Simulation summary

| Formula | Space group | Case | Method | Remark | γ_surf [J m⁻²] | experiment |
|---|---|---|---|---|---|---|
| TiO₂ (anatase) | - | (110) surface plane, 5.4 Å film | rigid-ion Morse (force field) | - | 1.98 | TiO2 (anatase, I41/amd): mean surface energy 0.7 J/m² |
| wurtzite GaP(101̄0) surface | - | 13.4 Å film | PBE+D3(BJ) | - | 0.89 | GaP (F-43m): surface energy 0.94 J/m² ((110) face, fracture energy, fracture experiments) |
| NiTeSe(112̄0) surface | P3m1, #156 | 3.7 Å film | PBEsol | - | 0.55 | - |
| CoNiB | Fmmm | (110) surface, 5.4 Å film | MACE-MPA-0 (machine-learned potential) | - | 2.87 | - |
| ordered Sc₀.₆In₀.₄N(010) surface | Immm, #71 | 9.1 Å film | PBE | doubtful: it includes the strain energy of another functional's geometry | 0.86 | - |
| Hf₂WTiC₄(010) surface | C2/m, #12 | 6.4 Å film | MACE-MPA-0 (machine-learned potential) | - | 2.90 | - |
| TlBi₂(112̄0) surface | P6/mmm, #191 | 8.6 Å film | PET-OMAD-S (machine-learned potential) | - | 0.35 | - |
| TiNb(110) surface | I4₁/amd, #141 | 6.8 Å film | PBEsol | - | 2.07 | - |
| Sc2InN3 | C2/m | (100) surface, 9.6 Å film | PBEsol | - | 2.14 | - |
| monoclinic Nb₆C₅(110) surface | - | 4.5 Å film | PBEsol | - | 3.11 | - |
| ordered CdSe₀.₅Te₀.₅(112̄0) surface | P3m1, #156 | 6.8 Å film | WC | doubtful: it includes the strain energy of another functional's geometry | 0.26 | - |
| HgLi3 | Fm-3m | (110) surface, 4.6 Å film | r2SCAN | doubtful: it includes the strain energy of another functional's geometry | 0.60 | - |
| tetragonal BaO₂(001) surface | I4/mmm, #139 | 6.9 Å film | r2SCAN+rVV10 | - | 0.46 | - |
| B1 ZnO(110) surface | - | 13.8 Å film | MACE-MPA-0 (machine-learned potential) | - | 1.38 | - |
| AlBN₂(010) surface | Cm, #8 | 8.2 Å film | PBEsol | - | 1.51 | - |
| TaW(100) surface | Cmmm, #65 | 6.5 Å film | PBE | - | 3.54 | - |